First-principles data

| Compound | Space group | Case | Method | Remark | Result |
|---|---|---|---|---|---|
| ScPdGe | P$\bar{6}$2m, #189 | structure optimized with r2SCAN | PBEsol + Boltzmann transport with a constant mean free path | not checked against measurements | orbital magnetoresistance with the field perpendicular to the current (three-axis average, field × mean free path = 100 T nm) 1.9 %; orbital magnetoresistance with the field perpendicular to the current (three-axis average, field × mean free path = 1000 T nm) 45 %; orbital Δρ/ρ (B ∥ I, three-axis average, Bℓ = 100 T nm) 1.0 %; orbital Δρ/ρ (B ∥ I, three-axis average, Bℓ = 1000 T nm) 19 % |
| free-standing (101) slab of tetragonal (P42/nmc) HfO$_{2}$ with 6 cation layers | - | indexed on a 3.6 × 3.6 × 5.2 Å cell, bare, doped with 1 Al for Hf and 1 interstitial H per 45 Å² cell, dopants in the middle layers | r²SCAN+rVV10 | not checked against measurements; the doped film is only metastable; the k-mesh can miss a band edge | ionization energy of the surface with the higher vacuum level 7.16 eV; lower of the two faces' vacuum levels minus the valence band edge energy 7.12 eV; depth of the conduction band minimum below the higher of the two surface vacuum levels 2.62 eV; χ (surface with lower E$_{vac}$) 2.58 eV; calculated bandgap energy (counting any surface states) 4.54 eV |
| PtAl$_{2}$ | Fm$\bar{3}$m, #225 | Al–vacancy pair on the Pt sublattice | GGA-PBEsol | the same calculation in r2SCAN missed its lab check on diffusion in compounds | effective E$_{f}$ of the defect in stoichiometric material at 300 °C 2.76 eV |
| A15 V$_{3}$Ir | - | structure optimized with r2SCAN | LAK | - | Sharvin conductance per unit area through the (001) plane 0.516 ×10¹⁵ S/m²; Sharvin conductance per unit area through the (110) plane 0.514 ×10¹⁵ S/m²; Sharvin conductance per unit area through the (111) plane 0.530 ×10¹⁵ S/m² |
| rock salt GaN with Ge on 6.25% of the cation sites and compensating vacancies on 2.08% of the cation sites | - | stress-free, one quasi-random Ga44Ge3N48 cell | HSE06 on r²SCAN+rVV10 geometries | this method missed its lab check | calculated bandgap energy (counting any defect levels) 1.89 eV |
| ZnInGaO$_{4}$ | R3m, #160 | Al dopant on an In site, ordered cell, neutral defect density 1e20 cm⁻³ | PBEsol (partly with r²SCAN force constants) + T-matrix and Boltzmann transport | the same calculation in r2SCAN missed its lab check; the real, disordered material conducts heat much less well | in-plane (⊥ c) lattice thermal conductivity at 300 K 23.4 W/mK; phonon thermal conductivity parallel to the c-axis at T = 300 K 17.6 W/mK |
| amorphous In-Ga-Zn oxide (In:Ga:Zn = 4:1:1) | - | O atom (bonded to 3 In and 1 Zn; 3.67 Å from the defect) at an O vacancy holding one H (charge -1; as H on metal; the missing O was bonded to 1 In and 2 Ga; nearest metals Zn at 1.7 Å, In at 1.8 Å, In at 2.3 Å, In at 2.4 Å and Ga at 3.5 Å) | r²SCAN | such values missed their lab check; a learned potential made the glass; metals trap two of the electrons, and in HSE06 such forms are almost never as stable as charge +1 | ¹⁷O QCC (C_Q) 2.12 MHz; quadrupolar asymmetry 0.36 |
| *MoO$_{2}$Cl$_{2}$ → *MoOCl$_{2}$ + *O over Mo(110) | - | - | optB88-vdW//rev-vdW-DF2 | this method puts whole depositions too far uphill | surface reaction energy ΔE, each adsorbate in its own cell -0.39 eV |
| amorphous indium gallium zinc oxide with an atomic ratio of In:Ga:Zn = 1:1:2 | - | O atom (bonded to 2 In and 2 Zn at 1.95 to 2.21 Å), quenched sample no. 6, free of defects | LAK on r²SCAN geometries | such values missed their lab check; a learned potential made the glass | ¹⁷O QCC (C_Q) 2.38 MHz |
| iridium atom replacing tungsten in a free-standing 2H-WSe$_{2}$ monolayer | - | - | r²SCAN+rVV10 + spin-orbit coupling | such values missed their lab check | (2+/1+) defect level above the top of the valence band -0.68 eV; (2+/1+) defect level below the bottom of the conduction band 2.09 eV; defect level ε(+2/+1) with respect to the vacuum level -5.77 eV; (1+/0) defect level above the top of the valence band 0.31 eV; (1+/0) defect level below the bottom of the conduction band 1.10 eV; defect level ε(+1/0) with respect to the vacuum level -4.78 eV |
| Si | - | S at a substitutional site, total spin moment of 1 μB in the +1 charge state and 0 μB in the 0 charge state | HSE06 + one-dimensional multiphonon theory | from an extrapolated curve; other routes probably dominate; such values missed their lab check badly, and real capture can be far faster | direct nonradiative multiphonon electron capture cross section at T = 300 K, initial charge state +1 1e-16 cm²; direct nonradiative multiphonon electron capture cross section at T = 150 K, initial charge state +1 7.4e-17 cm²; direct nonradiative multiphonon electron capture cross section at T = 450 K, initial charge state +1 1.8e-16 cm²; direct multiphonon electron capture coefficient at 300 K for the defect in charge state +1 2.1e-09 cm³/s; thermal activation energy of σ$_{n}$ near 300 K, electron capture at q = +1 0.03 eV |
| reaction RuH(CO)(g) + e⁻ → RuH⁻(g) + CO⁺(g) + e⁻ | - | - | ωB97M-V//ωB97X-D3(BJ) | not checked against measurements; spin-contaminated | 0 K thermochemical threshold energy 15.52 eV |